Simulation summary

| compound | symmetry | case | functional | remark | result | observed |
|---|---|---|---|---|---|---|
| Y4Te3SeS3 | C2 | - | r²SCAN | without LO-TO splitting | top zone-centre optical mode 312 cm⁻¹ | - |
| YRu | P63/mmc, hexagonal | - | LDA | - | heat of formation -0.20 eV atom⁻¹ | - |
| CaMgLuWO6 | Cm, monoclinic | - | PBEsol | - | Debye temperature from elastic wave velocities 460.9 K | - |
| Be2Sn2BiSb3 | C2 | - | HISS | - | theoretical bandgap 0.60 eV | - |
| AlGaNP | P1 | - | PET-MAD-S 1.6+D3(BJ) (machine-learned potential) | - | bulk modulus B 119 GPa | - |
| La2Pd2PNO2 | P4mm | - | PBEsol | - | near-Fermi-level density of states (DOS, window half-width ≈ 0.2 eV) 0.291 states/eV per atom | - |
| Zr2Ti3Ir | R-3m | - | SevenNet-0 (machine-learned potential) | - | heat of formation -0.41 eV atom⁻¹ | - |
| MoRh2 | Cmcm, orthorhombic | cell parameters taken from MoPd2 | HISS | - | theoretical bandgap 0.00 eV | unstrained MoRh2 (ε, hexagonal, P63/mmc): band gap 0 eV (a metal, no gap) |